Simulation summary

Compound  Case  Functional  Remark  Result
a 3-atom Nb cluster on monolayer 1T-SnS2  lowest form found, including any reaction with the surface  r2SCAN+rVV10  this method missed its lab check; it reacts with the surface, and a lower structure may well be missing  E$_b$/n relative to isolated adatoms (positive = attractive) 1.20 eV; E/atom above the bulk metal -0.21 eV; average binding energy per atom of the supported cluster, free-atom reference (positive = bound) 6.97 eV
2-atom niobium cluster adsorbed on the α-cristobalite SiO$_2$(101) surface bearing 2.4 trimethylsiloxy and 2.4 OH groups per nm²  minimum-energy configuration found, non-reacted with the surface  HSE06+D3(BJ)//r2SCAN+rVV10  the same calculation in r2SCAN+rVV10 missed its lab check; an atom lies within the surface; may include a change of the surface itself; rests on an intact structure that is metastable against reacting with the surface; the flat form isn't level  E$_b$/n relative to isolated adatoms (positive = attractive) 1.38 eV; energy to remove one atom from the cluster as an isolated adatom 2.77 eV
Sn ad-cluster of 6 atoms on Ag(111)  minimum-energy configuration found, non-reacted with the surface  r2SCAN+rVV10  this method missed its lab check  E$_b$/n relative to isolated adatoms (positive = attractive) 0.66 eV; energy to remove one atom from the cluster as an isolated adatom 0.72 eV; average binding energy per atom of the supported cluster, free-atom reference (positive = bound) 3.63 eV; energy to split into supported clusters of 4 and 2 atoms 0.74 eV; energy to split into supported clusters of 3 and 3 atoms 0.56 eV
a 4-atom Ag cluster on monolayer MoSe2  lowest form found, unreacted with the surface  r2SCAN+rVV10  this method missed its lab check  E$_b$/n relative to isolated adatoms (positive = attractive) 0.86 eV; E/atom above the bulk metal 1.46 eV; average binding energy per atom of the supported cluster, free-atom reference (positive = bound) 1.71 eV; energy to split into supported clusters of 2 and 2 atoms 1.35 eV